{"compound": "α-quartz SiO2", "space_group": "P3221", "system": "point defect V_O, charge +1, spin 1/2, about C1 symmetry, nucleus: O with 2 Si at 1.61 to 1.62 Å, 3.47 Å from the atom with the most spin", "method": "r²SCAN on HSE06 geometries", "remark": "this charge is never the stable one", "CQ(¹⁷O) [MHz]": -5.15, "integrated spin magnetization in the atom's Voronoi volume [electrons]": 0.002}
{"compound": "additional O atom in a-Ta50Si20N30", "system": "mean of the supercells, without zero-point correction", "method": "RPBE on rescaled r²SCAN geometries", "remark": "not checked against measurements; the glass itself settled at a site, which makes this unsure; for H in metallic glasses such barriers are mostly above the measured ones; a learned potential made the glass", "diffusion barrier [eV]": 2.02}
{"compound": "amorphous In-Ga-Zn oxide (In:Ga:Zn = 2:1:1)", "system": "Zn atom (bonded to 5 O; to 4 O without the defect; 3.11 Å from the defect) at an O vacancy (charge +2; the missing O was bonded to 1 In, 2 Ga and 1 Zn; nearest metals Ga at 2.1 Å, Ga at 2.2 Å, In at 2.7 Å, Ga at 3.0 Å and Zn at 3.1 Å)", "method": "LAK on r²SCAN geometries", "remark": "such values missed their lab check; a learned potential made the glass; includes a lasting rearrangement of the glass", "C_Q (e²qQ/h) of ⁶⁷Zn [MHz]": -37.7}
{"compound": "reaction MoCp(CO)2* → Mo(CO)2* + (Cp)* on Mo(111)", "method": "rev-vdW-DF2", "remark": "this method puts whole depositions too far uphill", "surface reaction energy ΔE, each adsorbate in its own cell [eV]": 0.02}
{"compound": "InP", "system": "point defect Nb_In", "method": "DD-RSH-CAM", "remark": "less sure for a partly filled d or f shell", "donor level (+/0) above Ev [eV]": 0.62, "donor level (+/0) below Ec [eV]": 0.83}
{"compound": "gas-phase ion-pair formation e⁻ + Zr(MeCp)Me(OMe) → ZrMe(OMe)⁺ + MeCp⁻ + e⁻", "method": "B2GP-PLYP-D3(BJ)//ωB97X-D3(BJ)", "remark": "not checked against measurements", "thermodynamic threshold (T = 0 K) [eV]": 8.96}
{"compound": "polar orthorhombic (Pca21) Hf0.5Zr0.5O2 with Ce on 6.25% of the cation sites", "system": "stress-free, one quasi-random Hf15Zr15Ce2O64 cell", "method": "r²SCAN+rVV10", "effective coordination number of O": 3.4, "average bond distance of O to its bonded neighbors [Å]": 2.145}
{"compound": "amorphous indium hafnium oxide with In:Hf = 5:1", "method": "HSE", "remark": "a learned potential made the glass; not checked against measurements", "relative contribution of In orbitals to the top valence state [%]": 6, "relative contribution of Hf orbitals to the top valence state [%]": 1, "relative contribution of O orbitals to the top valence state [%]": 94}
{"compound": "reaction NbH3Cp2(g) + 4 SiH2Cl2(g) → NbSi2(s) + 2 SiCl2(g) + 5 C2H2(g) + 7/2 H2(g) + 4 HCl(g)", "method": "ωB97M(2) with measured sublimation enthalpies and rev-vdW-DF2's formation energy of the solid", "remark": "the same calculation in ωB97M-V missed its lab check", "reaction enthalpy ΔH at T = 298 K [eV]": 14.76}
{"compound": "CH3NH* → CH3* + NH* on Co(0001)", "method": "optB88-vdW//rev-vdW-DF2", "remark": "not checked against measurements", "surface reaction energy ΔE, each adsorbate in its own cell [eV]": -0.53}
{"compound": "Al–O bond cleavage in AlF2(H2O)-OAl(OH)2(H2O) (a cluster model of Al2O3) by HCl in aqueous solution", "system": "via initial addition of the incoming ligand to the metal, 1 M etchant as a preformed complex, 3 added explicit waters", "method": "ωB97M-V/SMD//B3LYP-D4", "remark": "this method missed its lab check; includes the metal's uptake of water; the metal may hold too few waters; forms with a further bridge, which can be much lower, were left out", "ΔG of the reactant complex vs. separated reactants (25 °C) [kJ/mol]": -41.1, "Gibbs free energy of the first transition state (Al-Cl bond formation) relative to the separated reactants at 25 °C [kJ/mol]": -13.0, "free energy at 25 °C of the intermediate with the bond unbroken and a new non-aqua ligand on the metal centre, relative to the isolated reactants [kJ/mol]": -33.6, "ΔG(isolated reactants → transition state 2) for cleavage of the Al–O bond at 25 °C [kJ/mol]": 3.5, "free energy of the product complex with respect to the isolated reactants at 25 °C [kJ/mol]": -2.8}
{"compound": "copper cluster (n = 5) on a bare alpha-phase Al2O3(0001) substrate", "system": "unreacted with the surface", "method": "r²SCAN+rVV10", "remark": "this method missed its lab check; the flat form isn't level", "energy of the heaped or upright form less the flat-lying form [eV]": 0.35}
{"compound": "the gas-phase silylation TaCl5 + SiHCl3 → Ta(SiCl3)Cl4 + HCl", "method": "r²SCAN-D4//ωB97X-D3(BJ)", "remark": "not checked against measurements", "enthalpy of activation at 298 K (singlet pathway, from separated reactants) [kJ/mol]": 139.4}
{"compound": "gas-phase dissociative electron attachment e⁻ + SiMeBr → SiBr + CH3⁻", "method": "CCSD(T)//ωB97X-D3(BJ)", "remark": "not checked against measurements", "thermodynamic threshold (T = 0 K) [eV]": 3.01}
{"compound": "bulk ZnO (P63mc) in which scandium occupies 2.78% of the zinc positions (impurity density 1.2×10²¹ cm⁻³)", "system": "periodic dopants in the neutral charge state, lattice vectors of the r2SCAN-relaxed undoped host, spin-orbit effects omitted", "method": "HSE06 on r²SCAN geometries", "remark": "this method missed its lab check", "Burstein–Moss shift of the undoped host at the same electron concentration in the rigid-band approximation [eV]": 1.320, "optical mass m_opt of the unperturbed host bands filled to the same electron concentration [m_0]": 0.447, "unscreened ħω_p (undoped host, rigid bands, same electron concentration) [eV]": 1.90}
{"compound": "free-standing β-Ga2O3 (-201) slab (C2/m phase) with 6 cation layers", "system": "indexed on a 12.2 × 3.0 × 5.8 Å cell, 2×1 cell, with 2 × (O replaced by NH) on each face per 45 Å² cell", "method": "one-shot HSE06 on r²SCAN+rVV10 orbitals and geometries", "remark": "not checked against measurements; sensitive to the arrangement of H", "Δ(E_vac − E_VBM) relative to the bare film (bulk VBM, mean of the two faces) [eV]": -1.34}
{"compound": "Sc-substituted polar orthorhombic ZrO2 with Sc on 6.25% of cation sites and 1.56% of the O sites vacant to compensate it", "system": "(111) layer under equibiaxial strain of -3%, one Zr30Sc2O63 special quasi-random cell, domain-wall-free polarization reversal through the tetragonal phase", "method": "r²SCAN+rVV10", "anion switching displacement relative to the cations (mean) [Å]": 0.554, "effective anion charge averaged over the switching path [e]": -1.98}
{"compound": "otherwise hydrogen-saturated 2×1 silicon (001) surface", "system": "band of the bend of H bonded to Ge and Si (the higher in wavenumber of 2 such; one mode per cell) at the reacting site after the step Cl* + H* → HCl(g) (with both atoms from the first of two neighbouring top atoms that aren't dimerised (SiH-Cl and GeH-H); each site atom also has an outer H), slab model with a cell area of 2.4 nm²", "method": "rev-vdW-DF2", "remark": "not checked against measurements; the product may have lower forms", "IIR per cell (E ⊥ surface) [km/mol]": 0.0}
{"compound": "gaseous n-C3F7I⁻", "system": "doublet, anion of: heptafluoro-1-iodopropane", "method": "ωB97X-D3(BJ)", "maximum Hirshfeld spin population on a single F atom": 0.05, "minimum Hirshfeld spin population on any C atom": 0.02, "maximum Hirshfeld spin population on a single C atom": 0.45, "Hirshfeld Nα − Nβ for the I atom": 0.37}
{"compound": "thermal ALD of TiSi2 on Si-terminated C54-TiSi2(111) from Ti(N(CH3)2)4, then SiH4", "system": "doses: 10 Pa for 2 s then 100 Pa for 10 s, with 5 s purges", "method": "a mean-field microkinetic model on optB88-vdW//rev-vdW-DF2 (worse than guessing on published processes)", "remark": "this model missed its lab check; growth from the precursor alone may be false; the model has no sink for the precursor's carbon, so any that stays limits growth; saturation is unsure, as dense layers rebuild the surface; no growth of TiSi2, with solid SiC favoured; that may be false, as this functional puts deposition too far uphill; the precursor alone deposits more if its residues can form a compound", "net growth per cycle of silicon at a deposition temperature of 200 °C [atoms/nm²]": 0.028, "net growth per cycle of titanium at a deposition temperature of 200 °C [atoms/nm²]": 0.014, "net growth per cycle of silicon at a deposition temperature of 300 °C [atoms/nm²]": 0.021, "net growth per cycle of titanium at a deposition temperature of 300 °C [atoms/nm²]": 0.010, "net growth per cycle of silicon at a deposition temperature of 400 °C [atoms/nm²]": 0.035, "net growth per cycle of titanium at a deposition temperature of 400 °C [atoms/nm²]": 0.017}
{"compound": "aqueous conversion of [Pb(C2H3O2)(H2O)3]⁺ (roughly square pyramidal, singlet, ligand bound by 2 carboxyl O) to [Pb(C2H3O2)(H2O)4]⁺ (square pyramidal, singlet, ligand bound by 1 carboxyl O)", "system": "balanced by liquid water; ligand, in any protonation state: acetate", "method": "LC-ωPBE-D3(BJ)/SMD//B3LYP-D4 with no outer waters", "remark": "not checked against measurements", "standard Gibbs energy change at 25 °C [kJ/mol]": 18.6}
{"compound": "the gas-phase ion-pair formation e⁻ + InClBr → InBr⁺ + Cl⁻ + e⁻", "method": "r²SCAN-D4//ωB97X-D3(BJ)", "remark": "not checked against measurements", "thermodynamic threshold (T = 0 K) [eV]": 7.69}
{"compound": "Y-substituted m-phase ZrO2 (P21/c) with an Y cation fraction of 6.25% and a compensating O-vacancy fraction of 1.56%", "system": "-3% biaxial strain relative to the polar phase's (001) plane, lowest-energy orientation for this phase, one Zr30Y2O63 SQS cell", "method": "r²SCAN+rVV10", "calculated density [g/cm^3]": 5.944, "ω_eff of the polar phonons [1/cm]": 363}
{"compound": "crystalline InGaZnO4 (R3m) at a substitutional Ge doping level of 1.4×10²¹/cm³ (In-site fraction 11.1%)", "system": "Ga and Zn on separate crystal planes, periodically arranged neutral dopants, cell fixed to the undoped r2SCAN one, spin-orbit interaction omitted", "method": "TASK on r²SCAN geometries", "remark": "the same calculation in HSE06 missed its lab check", "cc component of the optical mass tensor for undoped host bands rigidly filled to the same electron density [m_0]": 0.557, "free-carrier optical mass for light polarized perpendicular to c (rigid-band host, equal electron concentration) [m_0]": 0.444}
{"compound": "second transition state in the aqueous cleavage of the Si-N bond of Si(CH3)(NH2)2-NHSiH3 (a cluster model of SiCN) by acid hydrolysis with H3O⁺", "system": "3 further explicit waters, etchant at 1 mol/L, associative path; at this point: H transfer", "method": "ωB97M-V/SMD//B3LYP-D4", "WBI of the Si–N bond to the leaving group": 0.77, "IAO net charge q(Si) of the central atom [e]": 1.66, "intrinsic atomic orbital (IAO) charge of the departing nitrogen [e]": -1.17}
{"compound": "Rh", "space_group": "Fm-3m", "system": "vacancy-mediated copper diffusion, on the Rh sublattice, in a pair with one Rh vacancy", "method": "RPBE on r²SCAN geometries", "remark": "not checked against measurements", "activation energy for migration in three dimensions [eV]": 1.54, "energy of the highest solute–vacancy exchange transition state above the lowest-energy solute–vacancy pair [eV]": 0.86, "solute–vacancy binding enthalpy at 0 K (positive when the pair is bound) [eV]": 0.04}
{"compound": "amorphous InGaZnO4 of low density (5.53 g/cm³)", "system": "In atom (bonded to 5 O; to 4 O without the defect; 3.88 Å from the defect) at interstitial H (charge +1; as a hydroxyl; nearest metals Zn at 2.4 Å, In at 2.6 Å, In at 2.7 Å, Ga at 2.9 Å and In at 3.4 Å)", "method": "HSE06 on r²SCAN geometries", "remark": "such values missed their lab check, which had only other elements; a learned potential made the glass; includes a lasting rearrangement of the glass", "¹¹⁵In NMR quadrupolar coupling parameter C_Q [MHz]": -225}
{"compound": "an O vacancy with 2 N in place of 2 O beside it near the interface of amorphous HfO2 on amorphous In2O3", "system": "5.4 Å into the amorphous HfO2 from interface 1", "method": "HISS", "remark": "one site in one model; shallow levels aren't counted; the defect moves or rebonds away from this site; includes a wider rearrangement of the stack", "thermodynamically stable charge state for all Fermi levels in the gap of amorphous In2O3 [e]": 4}
{"compound": "rutile TiO2 with 1 Zn for Ti and 1 W for Ti in 8 formula units", "system": "lowest arrangement found, stress-free, space group P1, the ideal rutile cell's axes a ≤ b", "method": "GGA-PBEsol", "remark": "not checked against measurements; functionals give different space groups", "a-axis length [Å]": 4.625, "unit cell parameter b [Å]": 4.625, "unit cell parameter c [Å]": 2.966, "formula unit volume Vfu [Å³]": 31.72, "max. cell-angle deviation from 90° [degrees]": 0.9}
{"compound": "interstitial F in amorphous In-Ga-Zn oxide (In:Ga:Zn = 1:3:6)", "system": "at a site where it rests at charge -1 as a fluoride ion, with F bonded to Ga at 1.99 Å, Zn at 2.00 Å, Fermi level at the conduction band minimum, against ½F2", "method": "HSE06 (relaxed in HSE06)", "remark": "a learned potential made the glass; not checked against measurements; one site in one model", "formation energy of the defect in the -1 charge state [eV]": -3.32}
{"compound": "bare NiAl(110)", "system": "surface Ni atom (bonded to 6 Al and 4 Ni, and to Cl of the adsorbate; 0.1 Å below the adsorbate-free surface's top heavy atom) beside reacted GaCl3 (split into Cl2Ga (on Al and Ni) and Cl (on Al and Ni)), coverage 1.08 per nm²", "method": "r²SCAN ΔSCF on r²SCAN+rVV10 geometries", "remark": "its lab check passed, but had no case like this; other products may be lower", "Ni 2p3/2 XPS peak position on a Fermi-referenced binding-energy scale calibrated with one measured line [eV]": 852.42, "Ni 2p3/2 core-level shift with respect to the substrate line [eV]": -0.45, "Ni 2p3/2 CLS in the initial-state approximation, relative to the substrate peak [eV]": -0.45, "Ni 2p3/2 final-state shift vs. the substrate line [eV]": 0.00}
{"compound": "amorphous Ta2O5 with 4.7 OH per nm²", "system": "reaction O-H* + Ru(EtCp)(dmpd) → O-Ru(dmpd)* + EtCpH (Ru(EtCp)(dmpd) = (2,4-dimethylpentadienyl)(ethylcyclopentadienyl)ruthenium), 1.27 nm² cell", "method": "optB88-vdW//r²SCAN+rVV10", "remark": "r2SCAN+rVV10 missed its lab check on barriers; one patch of a glass that a learned potential made; the saddle may be that of another motion; the slab has a lower form", "transition-state energy relative to the adsorbed state [eV]": 1.30, "ΔETS (vs. separated reactants) [eV]": -0.30}